Calculated properties

Q: What does LDA give for the (100) surface of Ir2 Ti1 (Cmmm) (5.8 Å film) (remark: doubtful: it includes the strain energy of another functional's geometry)?
A: The surface energy σ is 3.8 J m-2.